Simulation summary

When a Ga atom (neighbours O at 1.84, 1.85 and 1.85 Å; H at 1.61 Å; nearest metal Ga at 3.08 Å; 1.61 Å from the defect) at an O vacancy holding two H (charge 0; as two H on metals; the missing O was bonded to 1 In and 2 Ga; nearest metals Ga at 1.8 Å, In at 2.2 Å, Ga at 2.4 Å, Ga at 3.4 Å and Ga at 3.8 Å) in amorphous In-Ga-Zn oxide (In:Ga:Zn = 2:3:1) is calculated with LAK on r2SCAN geometries (remark: such values missed their lab check; a learned potential made the glass), the quadrupole coupling C_Q of ⁷¹Ga is 7.0 MHz and the field-gradient asymmetry η is 0.41.